compound	system	theory	remark	result
CH3 on the (110) surface of molybdenum precovered with 1.7 C6H6 species per nm²	A = 1.75 nm²	rev-vdW-DF2	this method missed its lab check on clean surfaces	adsorption energy (negative if bound) -2.61 eV
CH3OH(ad) on an Ir(211) slab preloaded with 1.6 acac ligands per nm²	1.82 nm² cell, acac: acetylacetonate	RPBE//rev-vdW-DF2	the same calculation in rev-vdW-DF2 missed its lab check on clean surfaces; the layer has a lower arrangement that the search missed; the search may have missed a lower arrangement of the layer	adsorption energy (negative if bound) -0.24 eV
CH3C(CH2)CH3 adsorbed on Hf/N-terminated HfN(100)	-	optB88-vdW//rev-vdW-DF2	the same calculation in rev-vdW-DF2 missed its lab check	adsorption energy (negative if bound) -1.10 eV; formation energy (against CH4(g) and H2(g)) 2.16 eV
SF6/m-HfO2(001) (clean surface)	intact molecule, surface coverage 0.95 nm^-2	r2SCAN+rVV10	not checked against measurements; the surface is metastable, as it has a lower form	adsorption energy (negative if bound) -0.45 eV
MoO2Cl2 adsorption complex on clean Ag(111)	intact molecule, surface coverage 0.87 nm^-2	r2SCAN+rVV10	this method missed its lab check	adsorption energy (negative if bound) -0.96 eV
O3 on clean anatase TiO2(001)	intact molecule, surface coverage 0.78 nm^-2	HSE06-D3//r2SCAN+rVV10	the real surface's reconstruction is left out; the surface is metastable, as it has a lower form; at best metastable, as a reacted form is lower in r2SCAN+rVV10; a bond of the surface opens	adsorption energy (negative if bound) -1.42 eV
SiHCl3 adsorbed on bare InP(110)	coverage 0.68 per nm², intact	ωB97M-V//r2SCAN+rVV10	the same calculation in r2SCAN+rVV10 missed its lab check; at best metastable, as a reacted form is lower in r2SCAN+rVV10	adsorption energy (negative if bound) -0.55 eV
CH3CH(CH3)OH adsorbed on Ru(0001) precovered with 2.9 tmm per nm²	1.02 nm² cell, tmm: trimethylenemethane	optB88-vdW//rev-vdW-DF2	the same calculation in rev-vdW-DF2 missed its lab check on clean surfaces	adsorption energy (negative if bound) -0.46 eV
SiH2Cl2 on hexagonal La2O3(0001) after fluorination, bearing 15.0 F per square nanometre	intact molecule, surface coverage 0.83 nm^-2	HSE06-D3//r2SCAN+rVV10	not checked against measurements; one of several forms of this termination; the surface is metastable, as it has a lower form	adsorption energy (negative if bound) -0.74 eV
AlF2I on Al-terminated ZrAl3(110) with the ZrAl₃-type (D0₂₃) structure	-	rev-vdW-DF2	this method missed its lab check	adsorption energy (negative if bound) -2.43 eV; formation energy (against Al(s), HF(g), HI(g) and H2(g)) -5.81 eV
NiCp(NO) adsorbed on Al/Ni-terminated NiAl(110) precovered with 4.3 C2H5 per nm²	A = 0.94 nm²	optB88-vdW//rev-vdW-DF2	the same calculation in rev-vdW-DF2 missed its lab check on clean surfaces; the layer rearranges into a higher form than its reference, and a lower one may exist	adsorption energy (negative if bound) -1.65 eV; change in adsorption energy from the clean surface (positive if weaker) 0.59 eV
CH2NCCH on θ-CuAl2(101), Al/Cu termination	-	r2SCAN+rVV10//rev-vdW-DF2	the same calculation in rev-vdW-DF2 missed its lab check	adsorption energy (negative if bound) -3.00 eV; formation energy (against CH4(g), NH3(g) and H2(g)) 5.02 eV
Mo(C6H6)2 adsorbed on Si-terminated tetragonal MoSi2(112) precovered with 4.8 CH3 per nm²	1.65 nm² cell	rev-vdW-DF2	this method missed its lab check on clean surfaces	adsorption energy (negative if bound) -0.57 eV; change in adsorption energy from the clean surface (positive if weaker) 0.47 eV
ZrCl4 adsorbate on the (110) face of fluorinated rutile GeO2, 5.6 terminal F/nm² and 5.6 bridging F/nm²	intact molecule, surface coverage 0.93 nm^-2	RPBE-D3//r2SCAN+rVV10	not checked against measurements; depends on the slab's thickness	adsorption energy (negative if bound) -0.36 eV
HNMe2 adsorbed on graphite(0001)	intact molecule, surface coverage 0.77 nm^-2	rev-vdW-DF2//r2SCAN+rVV10	-	adsorption energy (negative if bound) -0.32 eV
O2 adsorbed on fluorinated monoclinic ZrO2(001) with 7.5 bridging F per nm²	intact molecule, surface coverage 0.93 nm^-2	RPBE-D3//r2SCAN+rVV10	not checked against measurements	adsorption energy (negative if bound) -0.08 eV